First-principles data

DFT-PBEsol run on Fr2H6Pd (Fm-3m) (remark: without LO-TO splitting) finished: highest-frequency Γ mode without LO–TO splitting = 1943 1/cm
DFT-PBEsol run on TiSi3O8 (P2/m) (remark: without LO-TO splitting) finished: highest-frequency Γ mode without LO–TO splitting = 927 1/cm
DFT (LDA) run on CGe3Pb2Sn2 (Pmm2) (remark: without LO-TO splitting) finished: highest-frequency Γ mode without LO–TO splitting = 427 1/cm
DFT-r2SCAN run on AlCoLiV (F-43m), (001) plane strained biaxially by -1.2% (remark: without LO-TO splitting) finished: highest-frequency Γ mode without LO–TO splitting = 546 1/cm
PET-OMat-S (machine-learned potential) run on beta-WB (Cmcm), +2.4% uniaxial strain along [010] (remark: without LO-TO splitting) finished: highest-frequency Γ mode without LO–TO splitting = 656 1/cm
DFT-r2SCAN run on Cd4S3Te (Cm), -0.5% uniaxial strain along [100] (remark: without LO-TO splitting) finished: highest-frequency Γ mode without LO–TO splitting = 279 1/cm
DFT (LDA) run on K2Li2SeTe (P4mm) (remark: without LO-TO splitting) finished: highest-frequency Γ mode without LO–TO splitting = 362 1/cm
AM05 run on Al3Cu2Y (P6/mmm) (remark: without LO-TO splitting) finished: highest-frequency Γ mode without LO–TO splitting = 496 1/cm
DFT-r2SCAN run on Cu3PtRh2 (Amm2) (remark: without LO-TO splitting) finished: highest-frequency Γ mode without LO–TO splitting = 238 1/cm
HISS run on CoTi2 (I4/mmm), P = 4 GPa (remark: without LO-TO splitting) finished: highest-frequency Γ mode without LO–TO splitting = 359 1/cm
HISS run on Al4Pt (R-3m) (remark: without LO-TO splitting) finished: highest-frequency Γ mode without LO–TO splitting = 391 1/cm
DFT (LDA) run on InAl2SbAs2 (Immm) (remark: without LO-TO splitting) finished: highest-frequency Γ mode without LO–TO splitting = 252 1/cm